When Pd2Cu2Al3 (R-3m) is calculated with r²SCAN, the heat of formation is -0.57 eV per atom.
We ran r²SCAN on Zn2Ga3Sn (Cmcm, orthorhombic) and found that its DOS at the Fermi level is 0.34 per eV per atom.
We ran r²SCAN on Hf2ZrC3 (P-3m1) and found that its DOS at the Fermi level is 0.12 per eV per atom.
We ran r²SCAN on Ba3Au4Sn2 (C2/m) and found that its volume per atom is 30.9 Å³/atom.
We ran r2SCAN+U on CuNi2(PO4)2 (P21/c, monoclinic) and found that its bulk modulus is 106 GPa.
We ran r2SCAN+U on MgHgNiF6 (P-31c) and found that its effective mass of electrons is 0.57 m_e.
We ran r2SCAN+U on Ba2CuIr3O12 (P-1) and found that its total spin moment (SOC included) is 0.19 μB per formula unit.
We ran r2SCAN+U on RbAgPuBr6 (P-31c, trigonal) and found that its depth of the other spin channel's band edge below the valence band maximum is 0.09 eV and its E_CBM(opposite spin) − E_CBM is 1.26 eV.
We ran r2SCAN+U on Na2FeGeF6 (P1) and found that its Fe 3d electron count per atom (filled states) is 6.1, its band center ε_3d − E_VBM of occupied Fe states is -3.29 eV, its Ge 4s electron count per atom (filled states) is 1.8, its band center ε_4s − E_VBM of occupied Ge states is -5.50 eV, its Ge 4p electron count per atom (filled states) is 0.8 and its band center ε_4p − E_VBM of occupied Ge states is -5.89 eV.
We ran r²SCAN on Ti5Nb5As6 (Amm2, orthorhombic) and found that its heat of formation is -0.79 eV per atom.
We ran r²SCAN on Hf4GaC2 (Cmcm, orthorhombic) and found that its average Bader volume per Hf atom is 14.2 Å^3, its average Bader volume per Ga atom is 23.7 Å^3 and its average Bader volume per C atom is 14.7 Å^3.
We ran HSE06 on Ba2Cu3O4F2 (I4/mmm, tetragonal) and found that its calculated energy gap is 2.49 eV.
We ran r2SCAN+rVV10 on Li2ZnSiTe4 (I-4, tetragonal) and found that its heat of formation is -0.61 eV per atom.
We ran r²SCAN on Y2Pt4Zn3Al (P-4m2, tetragonal) and found that its minimum platinum–zinc bond distance d_min is 2.46 Å, its minimum platinum–aluminum bond distance d_min is 2.53 Å and its minimum yttrium–zinc bond distance d_min is 3.10 Å.
When Ba3CeCr2O9 (C2, monoclinic) is calculated with r2SCAN+U, the effective mass of electrons is 24.00 m_e.
We ran r2SCAN+rVV10 on C12H14N2O3S3 (P-1, triclinic) and found that its volume per atom is 9.7 Å³/atom.